Ni24Ru3OsZn4 (Cmmm) / r2SCAN (remark: the magnetic order is undecided) / largest atomic moment 0.62 μB / magnetisation 0.25 T / size of the spin polarisation at Fermi level 20 % / lead of parallel spins over the best other order 4 meV per magnetic atom
Mn2AuTe6 (No. 58) / r2SCAN (remark: the magnetic order is undecided) / largest atomic moment 4.28 μB / magnetisation 0.40 T / size of the spin polarisation at Fermi level 93 % / lead of parallel spins over the best other order 2 meV per magnetic atom
Mn2Rh2Sb (No. 115) / r2SCAN / largest atomic moment 4.02 μB / magnetisation 0.79 T / size of the spin polarisation at Fermi level 2 % / lead of parallel spins over the best other order -41 meV per magnetic atom
CoNi8Cu6 (No. 87) / r2SCAN / largest atomic moment 2.06 μB / magnetisation 0.47 T / size of the spin polarisation at Fermi level 66 % / lead of parallel spins over the best other order 24 meV per magnetic atom
Pb3Mn2V3O12F (No. 176) / r2SCAN / largest atomic moment 4.28 μB / magnetisation 0.00 T / lead of parallel spins over the best other order -1 meV per magnetic atom
MgScCrS4 (No. 74) / r2SCAN / largest atomic moment 2.79 μB / magnetisation 0.00 T / lead of parallel spins over the best other order -5 meV per magnetic atom
BaNiP2O7 (No. 2) / r²SCAN+U / largest atomic moment 1.71 μB / magnetisation 0.00 T / lead of parallel spins over the best other order -2 meV per magnetic atom
CrNiB3 (No. 63) / r2SCAN / largest atomic moment 1.75 μB / magnetisation 0.00 T / size of the spin polarisation at Fermi level 0.00 % / lead of parallel spins over the best other order -80.7 meV per magnetic atom
TlV4Se5S3 (No. 8) / r2SCAN (remark: the magnetic order is undecided) / largest atomic moment 1.41 μB / magnetisation 0.18 T / size of the spin polarisation at Fermi level 52 % / lead of parallel spins over the best other order 0.0 meV per magnetic atom
CrNbMo2O10 (No. 26) / r²SCAN+U / largest atomic moment 2.30 μB / magnetisation 0.00 T / lead of parallel spins over the best other order -7 meV per magnetic atom
Hf2VMoSi2 (P-4m2) / r2SCAN (remark: the magnetic order is undecided) / largest atomic moment 0.27 μB / magnetisation 0.00 T / size of the spin polarisation at Fermi level 0.00 % / lead of parallel spins over the best other order -2 meV per magnetic atom
EuICl (No. 59) / r²SCAN+rVV10 (remark: the magnetic order is undecided) / largest atomic moment 6.88 μB / magnetisation 0.69 T / lead of parallel spins over the best other order 0.0 meV per magnetic atom
UPdSn (F-43m) / r2SCAN / largest atomic moment 2.29 μB / magnetisation 0.00 T / size of the spin polarisation at Fermi level 0.00 % / lead of parallel spins over the best other order -47 meV per magnetic atom [measured: UPdSn (GaGeLi type, P63mc): ordered moment = 2 μB (for U, approximate value)]
half-Heusler VNiSb / r2SCAN / largest atomic moment 1.91 μB / magnetisation 0.46 T / size of the spin polarisation at Fermi level 100 % / lead of parallel spins over the best other order 41 meV per magnetic atom
GdHf16V(CN2)9N18 (No. 156) / r2SCAN (remark: the magnetic order is undecided) / largest atomic moment 6.82 μB / magnetisation 0.10 T / lead of parallel spins over the best other order 0.0 meV per magnetic atom
Ta2FeOsAl2 (No. 12) / r2SCAN / largest atomic moment 2.50 μB / magnetisation 0.32 T / size of the spin polarisation at Fermi level 9 % / lead of parallel spins over the best other order 37 meV per magnetic atom
Na2MnPt9Si5 (No. 5) / r2SCAN / largest atomic moment 4.15 μB / magnetisation 0.00 T / size of the spin polarisation at Fermi level 0.00 % / lead of parallel spins over the best other order -16 meV per magnetic atom
FeAsO3 (R-3) / r²SCAN+U / largest atomic moment 3.99 μB / magnetisation 0.00 T / lead of parallel spins over the best other order -21 meV per magnetic atom
La12PtBi6Se5 (No. 12) / r²SCAN+rVV10 (remark: the magnetic order is undecided) / largest atomic moment 0.10 μB / magnetisation 0.03 T / size of the spin polarisation at Fermi level 3 %
W2MnB4 (No. 71) / r2SCAN / largest atomic moment 3.32 μB / magnetisation 0.00 T / size of the spin polarisation at Fermi level 0.00 % / lead of parallel spins over the best other order -107 meV per magnetic atom
Mn13(As3O6)4(OH)14 (No. 2) / r²SCAN+U+rVV10 (remark: the magnetic order is undecided) / largest atomic moment 4.28 μB / magnetisation 0.06 T / lead of parallel spins over the best other order -4 meV per magnetic atom
Fe2CoRu (No. 225) / OFR2 / largest atomic moment 2.99 μB / magnetisation 2.10 T / size of the spin polarisation at Fermi level 15 % / lead of parallel spins over the best other order 74 meV per magnetic atom
PrPa2O6 (P-3m1) / r2SCAN (remark: 4f moments left out) / largest atomic moment 0.37 μB / magnetisation 0.00 T / size of the spin polarisation at Fermi level 0.00 % / lead of parallel spins over the best other order -22 meV per magnetic atom
MgNiIr (No. 74) / r2SCAN (remark: the magnetic order is undecided) / largest atomic moment 0.05 μB / magnetisation 0.02 T / size of the spin polarisation at Fermi level 0.00 % / lead of parallel spins over the best other order 0.0 meV per magnetic atom